Simulation summary

ωB97X-D3(BJ) run on transition state of the gas-phase ligand exchange Ti(N(CH3)2)3Cp + Zn(C2H5)2 → Ti(N(CH3)2)2(C2H5)Cp + Zn(N(CH3)2)(C2H5), singlet PES finished: r_Zn–N (forming bond) = 1.87 angstrom, Mayer's bond order for the nascent zinc-nitrogen bond = 0.77